Computed values

one-shot HSE06 on r²SCAN+rVV10 orbitals and geometries predicts that a free-standing (010) film of 6 cation layers cut from monoclinic (P21/c) ZrO2 (with 2 × (O replaced by 2 F) on each face per 27 Å² cell) (remark: not checked against measurements; the k-mesh can miss a band edge) has an electron affinity measured from the bulk E$_{C}$ to the mean of the two surface vacuum levels of 4.46 eV.
r²SCAN+rVV10 gives an unsupported 8-cation-layer HfO$_{2}$ (111) slab cleaved from the monoclinic P21/c phase (in-plane lattice relaxed, with areas as cut, bare) (remark: not checked against measurements; the k-mesh can miss a band edge) an electron affinity measured from the bulk E$_{C}$ to the mean of the two surface vacuum levels of 2.82 eV.
one-shot HSE06 on r²SCAN+rVV10 orbitals and geometries gives an unsupported 6-cation-layer Hf$_{0.5}$Zr$_{0.5}$O$_{2}$ (001) slab cleaved from the monoclinic P21/c phase (Hf and Zr in alternate planes, with 2 HCl taken up on each face per 27 Å² cell) (remark: not checked against measurements; sensitive to the arrangement of H; the k-mesh can miss a band edge) an EA (bulk band edge, higher-vacuum-level surface) of 4.28 eV and an electron affinity (EA) based on the bulk conduction band edge, on the side where the vacuum level is lower of 4.11 eV.
HSE06 on r²SCAN+rVV10 geometries predicts that an unsupported MgO(100) film (NaCl structure, Fm-3m, 6 cation layers) (bare) (remark: not checked against measurements; the k-mesh can miss a band edge) has an electron affinity measured from the bulk E$_{C}$ to the mean of the two surface vacuum levels of -0.56 eV.